Simulation summary

r²SCAN gives a LiAg23S8F8(01-1) slab (P1) (remark: perhaps lowered by a distortion) a specific surface energy of 0.38 J/m^2.
HSE06 predicts that LaLu3S6 (P21/m) has a calculated minimum direct energy gap of 1.81 eV, a calculated energy gap including spin-orbit interaction of 1.80 eV, a mass density of 6.17 g/cm3 and a formation energy with respect to competing phases of -5 meV atom⁻¹.
r²SCAN predicts that La2MgMnO6 (R-3) (remark: the magnetic order is undecided) has a largest atomic magnetic moment of 2.47 μ_B, a net magnetization of 0.00 T and an energy by which FM order is favored over the best competing order of -5 meV per magnetic atom.
HSEsol predicts that AgMg2AlTe4 (I-42m) has a calculated Eg of 2.63 eV.
PBEsol predicts that a ScZr3N4(100) slab (Pm-3m) has a specific surface energy of 1.56 J/m^2.
r2SCAN+rVV10 gives the (131) surface of ThOsB4 (Cmmm) a specific surface energy of 2.44 J/m^2.
PBEsol predicts that ThRu2B2 (Fddd) has a V/N of 14.6 A^3/atom.
the study of a defect (r2SCAN, against HSE06's band edges) gives a molybdenum dopant on a zirconium site (MoZr) in ferroelectric orthorhombic zirconium(IV) oxide a defect formation energy at mid-gap under the most favorable growth conditions of 0.89 eV.